Computed values

Within r2SCAN, HfZrNiCu in Amm2 is found to have an E_f of -0.3 eV per atom.
Within r2SCAN, Rh3BiTe in Pmc21 is found to have an E_f of -0.2 eV per atom.
Pd8BAs2 in C2/m was studied in r2SCAN, where its E_f equals -0.3 eV per atom.
Within r2SCAN+rVV10, BaMnSe3 in P63/mmc is found to have an E_f of -1.4 eV per atom.
Within r2SCAN, BaZnSn in P-6m2 is found to have an E_f of -0.6 eV per atom.
Within r2SCAN+rVV10, Na3Ce3PaS8 in R-3m is found to have an E_f of -2.0 eV per atom.
Cr4P3 in Cmcm was studied in r2SCAN, where its E_f equals -0.5 eV per atom.
Ti6BiSb in Amm2 was studied in r2SCAN, where its E_f equals -0.3 eV per atom.
BiZnFeO5 in P21/c was studied in r2SCAN+U, where its E_f equals -1.3 eV per atom.
Tl2TiS4 in Pbca was studied in r2SCAN+rVV10, where its E_f equals -0.9 eV per atom.
Cs3RbTe2 in P-4m2 was studied in r2SCAN+rVV10, where its E_f equals -1.2 eV per atom.
Within r2SCAN, Zr3NbZn2 in P4/mmm is found to have an E_f of -0.2 eV per atom.
Within r2SCAN, Na6BeO4 in P63mc is found to have an E_f of -1.7 eV per atom.
NaIn(IO3)4 in P21/c was studied in r2SCAN+rVV10, where its E_f equals -0.8 eV per atom.
Within r2SCAN, RhPtGa4 in P4/mmm is found to have an E_f of -0.6 eV per atom.
K3PaU2S6 in C2/m was studied in r2SCAN+rVV10, where its E_f equals -1.8 eV per atom.
Within r2SCAN+rVV10, Ba4As2O in I4mm is found to have an E_f of -1.8 eV per atom.
Pd8InGa2 in C2/m was studied in r2SCAN, where its E_f equals -0.5 eV per atom.
Within r2SCAN, ZrCo4Pt in F-43m is found to have an E_f of -0.3 eV per atom.
Within r2SCAN, BaCoGa3 in Pm-3m is found to have an E_f of -0.3 eV per atom.
CuInSb2S5 in Cmc21 was studied in r2SCAN, where its E_f equals -0.4 eV per atom.
Within r2SCAN+rVV10, (NO2)BF4 in P21/c is found to have an E_f of -1.9 eV per atom.
C12H20Cl2ORuS in P-1 was studied in r2SCAN+rVV10, where its E_f equals -0.2 eV per atom.
MnFeCuGe2 in Pmma was studied in r2SCAN, where its E_f equals 0.0 eV per atom.
Within r2SCAN, Ag4GaSn in Imma is found to have an E_f of 0.1 eV per atom.
C4H6N6O6 in P-1 was studied in r2SCAN+rVV10, where its E_f equals -0.3 eV per atom.
Within r2SCAN+U, InCrMo2O8 in P-3m1 is found to have an E_f of -1.9 eV per atom.
Within r2SCAN, Ni12Al3Ge in P4/mmm is found to have an E_f of -0.4 eV per atom.
Cu5O4(AsO4)2 in P-1 was studied in r2SCAN, where its E_f equals -0.8 eV per atom.
InAsSe3S in P1 was studied in r2SCAN+rVV10, where its E_f equals -0.3 eV per atom.
RbIF2 in R-3m was studied in r2SCAN, where its E_f equals -2.0 eV per atom.
Within r2SCAN+rVV10, Fr2RbScI6 in Fm-3m is found to have an E_f of -1.6 eV per atom.